Computed values

| Formula | Symmetry | Functional | Bulk modulus [GPa] |
|---|---|---|---|
| Ga₃LuSiGe₃O₁₄ | #12 | DFT-PBEsol | 191 |